Computed values

1. Ba4Zr3TiO12 (space group I4mm): DFT-r2SCAN volume per atom 14 Å³/atom
2. RuSi1−xGex (x = 0.5) (space group No. 198), disordered solid solution: DFT-r2SCAN volume per atom 14 Å³/atom